a shorted capacitor of wurtzite AlN (0001) between Pt(111) electrodes, 8 cation planes thick, fcc Pt strained to fit the film, abrupt single-domain model, with 1/3 N added for each outermost cation at its top interface, polarized toward the top interface, planes counted from the interface that the polarization points away from; r2SCAN+rVV10 (remark: not checked against measurements; an electrode reconstructed); average cation Bader charge in cation layer 7: 2.40 e; average cation Bader charge in cation layer 8: 2.36 e
hexagonal wurtzite Al<sub>0.67</sub>Sc<sub>0.33</sub>N(0001) slab between the Ti-terminated (111) surfaces of two TiN electrodes shorted together, 8 cation planes thick, ordered alloy with zigzag chains of the rarer cation, rock-salt TiN strained to fit the film, abrupt single-domain model, polarized from bottom to top, with one N vacancy in the layer of cation plane 3 from the bottom, one per 55 Å², neutral cell, planes counted from the interface that the polarization points away from; r2SCAN+rVV10 (remark: not checked against measurements; the electrode is strained by up to 5.6%); average cation Bader charge in cation layer 7: 2.22 e; average cation Bader charge in cation layer 8: 1.73 e
shorted capacitor of tetragonal (P4mm) PbZr0.5Ti0.5O3 (001) between Ru(0001) electrodes, 11 cation planes thick, ending in (Zr,Ti)O2, ordered alloy, hcp Ru strained to fit the film, abrupt single-domain model, planes counted from the interface that the polarization points away from; r2SCAN+rVV10 (remark: not checked against measurements); average cation Bader charge in cation layer 7: 2.46 e; average cation Bader charge in cation layer 8: 1.40 e; average cation Bader charge in cation layer 9: 2.45 e; average cation Bader charge in cation layer 10: 1.38 e; average cation Bader charge in cation layer 11: 2.20 e
short-circuited metal-ferroelectric-metal capacitor with (001)-oriented Pca21 Hf<sub>0.5</sub>Zr<sub>0.5</sub>O<sub>2</sub> and RuAl(110) electrodes, 8 cation planes thick, ordered alloy, CsCl-type RuAl strained to fit the film, abrupt single-domain model, polarization counted from cubic fluorite, with 1/2 H added for each outermost cation at its top interface, polarized toward the top interface, planes counted from the interface that the polarization points away from; r2SCAN+rVV10 (remark: not checked against measurements); average cation Bader charge in cation layer 7: 2.67 e; average cation Bader charge in cation layer 8: 2.41 e
shorted FeCAP made of (001)-oriented Pca21 Hf<sub>0.5</sub>Zr<sub>0.5</sub>O<sub>2</sub> and (100)-oriented, oxygen-terminated RuO<sub>2</sub> electrodes, 10 cation planes thick, ordered alloy, rutile RuO2 strained to fit the film, abrupt single-domain model, polarization counted from cubic fluorite, planes counted from the interface that the polarization points away from; r2SCAN+rVV10 (remark: not checked against measurements); average cation Bader charge in cation layer 7: 2.67 e; average cation Bader charge in cation layer 8: 2.67 e; average cation Bader charge in cation layer 9: 2.66 e; average cation Bader charge in cation layer 10: 2.62 e
short-circuited metal-insulator-metal stack (metal: W(110), insulator: wurtzite Al<sub>0.75</sub>Y<sub>0.25</sub>N(0001)), 8 cation planes thick, ordered alloy with zigzag chains of the rarer cation, bcc W strained to fit the film, single domain, planes counted from the interface that the polarization points away from; r2SCAN+rVV10 (remark: not checked against measurements; the electrode is strained by up to 5.4%; an interface reacted); average cation Bader charge in cation layer 7: 2.27 e; average cation Bader charge in cation layer 8: 1.92 e
shorted FeCAP made of (001)-oriented Pca21 Hf<sub>0.5</sub>Zr<sub>0.5</sub>O<sub>2</sub> and (111)-oriented, tantalum-terminated TaN electrodes, 8 cation planes thick, ordered alloy, rock-salt TaN strained to fit the film, abrupt single-domain model, polarization counted from cubic fluorite, with 1/2 O removed and 1/2 N added for each outermost cation at its top interface, polarized toward the top interface, planes counted from the interface that the polarization points away from; r2SCAN+rVV10 (remark: not checked against measurements; an electrode reconstructed); average cation Bader charge in cation layer 7: 2.64 e; average cation Bader charge in cation layer 8: 2.08 e
wurtzite Ga<sub>0.67</sub>Sc<sub>0.33</sub>N(0001) capacitor with Hf(0001) electrodes under short-circuit boundary conditions, 8 cation planes thick, ordered alloy with zigzag chains of the minority cation, hcp Hf strained to the film, single domain, planes numbered from the interface P points away from; r2SCAN+rVV10 (remark: not checked against measurements; an interface reacted); average cation Bader charge in cation layer 7: 1.25 e; average cation Bader charge in cation layer 8: -0.31 e